r2SCAN gives NaMg6InS8 (Fm-3m) a magnetization M of 0.0 μ_B/atom.
r²SCAN+rVV10 predicts that Sc3AsSe3 (I4132) has a magnetization M of 0.0 μ_B/atom.